Compound & Space group & Case & Method & Remark & Solute–vacancy binding energy (positive = attractive) [eV] \\
\hline
Ru$_2$Al$_3$ & No. 139 & vacancy-assisted Nb migration, starting from an Nb_Ru–V_Ru pair, whose minimum-energy arrangement puts Nb on the Al sublattice & PBEsol on r2SCAN geometries & not checked against measurements; the host rearranges differently round the pair and the lone vacancy & 0.16 \\
Ni$_2$Al$_3$ & No. 164 & vacancy-assisted Cr migration, on the Ni sublattice, in a pair with one Ni vacancy & optB86b-vdW on r2SCAN geometries & not checked against measurements & 0.40 \\
Ti$_2$AlC & No. 194 & vacancy-assisted La migration, on the Al sublattice, in a pair with one Al vacancy & r2SCAN & not checked against measurements & 0.38 \\
PtAl2 & Fm-3m & Ag migration by the vacancy mechanism, on Al's site, paired with a vacancy of Al & PBEsol on r2SCAN geometries & not checked against measurements & 0.01 \\
titanium trialuminide & No. 139 & vacancy-assisted vanadium migration, initial configuration V on Al site plus V(Al), ground-state pair has V shifted to the Ti site & r2SCAN & not checked against measurements; a lower, disordered structure isn't counted; the host rearranges differently round the pair and the lone vacancy & 0.31 \\
Mo3Si & Pm-3n & Na migration by the vacancy mechanism, on Mo's site, paired with a vacancy of Mo & PBEsol on r2SCAN geometries & not checked against measurements & 1.06 \\
Mo$_3$Al & No. 223 & vacancy-assisted Cu migration, on the Mo sublattice, in a pair with one Mo vacancy & RPBE on r2SCAN geometries & not checked against measurements & 0.73 \\